Simulation summary

| compound | space group | experimental value | functional | remark | computed smallest direct gap [eV] |
|---|---|---|---|---|---|
| tetragonal TbOI | P4/nmm, no. 129 | - | HSE06 | 4f levels left out | 4.67 |
| rhombohedral Al$_2$S$_3$ (dialuminum trisulfide) | R-3c, no. 167 | Al2S3 (P61): band gap = 4.1 eV | HSE06 | - | 3.70 |